Calculated properties

With r²SCAN, we obtain for zirconium nitride (P6$_{3}$/mmc, hexagonal) a formation energy per atom of -1.95 eV/atom. Measurements on ZrN (Fm-3m) find a formation enthalpy of -355.6 kJ/mol.